Formula; Case; Method; Remark; Effective coordination number in cation layer 7 (counted from the polarization's positive face); Effective coordination number in cation layer 8 (counted from the polarization's positive face)
Pca2_1 Hf0.5Zr0.5O2 (101) slab in vacuum (8 cation layers); polar axis along c, alternating Hf and Zr planes, 4 H2O adsorbed per 37 Å² surface cell on each side; r2SCAN+rVV10; "not checked against measurements; it may have no barrier to the lower form; only metastable"; 6.6; 6.5